When CoH(PF2) adsorbed on CoAl(110) exposing both Al and Co atoms is calculated with rev-vdW-DF2 (remark: some starts fell apart, so it may be short-lived), the minimum adsorbate–surface Co–Al distance is 2.26 Å, the shortest bond from adsorbate Co to surface Co is 2.52 Å, the minimum adsorbate–surface P–Co distance is 2.15 Å, the minimum adsorbate–surface P–Al distance is 2.64 Å, the minimum adsorbate–surface H–Co distance is 1.62 Å and the internal Co-P bond length of the adsorbate is 2.19 Å.